DFT results

According to transition-state theory on HSE06-D3(BJ)//r2SCAN+rVV10, the reaction Ru(chd)(CO)2* + H2 → Ru(chd)(CO)2(H2) (which leaves the surface) on amorphous SiO2 with 4.1 OH per nm², carrying the product of Ru(chd)(CO)3 → Ru(chd)(CO)2* + CO (at a gas pressure of 10 Pa, in a 1.45 nm² simulation cell) (remark: not checked against measurements; a higher saddle may lie on the way; one patch of a glass that a learned potential made; the precursor's own reaction is doubtful; the slab has a lower form) has a k_B T² d ln k/dT for the reaction from the adsorbed state at 250 °C of 0.21 eV, a log10(k/s⁻¹) from the adsorbed state at 250 °C of 9.6, a log10 k_r (reverse reaction, k_r in s⁻¹) at 250 °C of 9.1 and a log10 of the reactive sticking probability at 250 °C of -3.0.